Simulation summary

| formula | case | method | remark | infrared intensity lost (per cell, as that of one line of the same height) [km/mol] |
|---|---|---|---|---|
| hydroxylated (101) face of α-cristobalite SiO2 with 4.9 OH nm⁻² present as single silanols | loss peak (mostly the O-H stretch of hydrogen-bonded OH bonded to Si) in the infrared difference spectrum (after less before, reacting groups only, field normal to the surface, 20 cm-1 line width) of the step Ga-O-H* + HfCl4 → Ga-O-HfCl3* + HCl (earlier: GaMe3 binds at O-H and loses Me as CH4, then H2O replaces the grafted group's Me with OH, releasing CH4 (twice)), simulation cell of 1.6 nm² | r²SCAN+rVV10 | not checked against measurements; the product may have lower forms | 160 |